| Crystal | Case | Theory | Remark | Optical dielectric constant along the a axis | ε_∞ along b | c-axis electronic dielectric constant |
|---|---|---|---|---|---|---|
| rutile TiO2 supercell (16 formula units) with 1 La and 1 P substituting for Ti atoms | lowest arrangement found, stress-free, space group P1, the ideal rutile cell's axes a ≤ b | PBEsol on r²SCAN+rVV10 geometries | this method missed its lab check; the rutile cell is partly reconstructed; the rutile cell can't hold a distortion that may lower it | 6.22 | 6.38 | 7.12 |
| anatase TiO2 co-doped with 1 Be and 2 Sb on Ti sites per 16 formula units | lowest arrangement found, stress-free, space group P1, the ideal anatase cell's axes a ≤ b | PBEsol on r²SCAN+rVV10 geometries | this method missed its lab check | 6.03 | 5.98 | 5.70 |
| rutile TiO2 supercell (16 formula units) with 1 Zn and 2 Ta substituting for Ti atoms | lowest arrangement found, stress-free, space group Cm, the ideal rutile cell's axes a ≤ b | PBEsol | the same calculation in PBEsol on the r2SCAN+rVV10 structure missed its lab check; the rutile cell can't hold a distortion that may lower it | 6.84 | 6.84 | 7.99 |
| 8-formula-unit BaTiO3 perovskite supercell with 4 Nd substituted for Ba and 4 Al for Ti | one quasi-random cell, stress-free, space group Cc, pseudocubic axes a ≤ b ≤ c | LDA | the same calculation in PBEsol on the r2SCAN+rVV10 structure missed its lab check | 5.50 | 5.50 | 5.42 |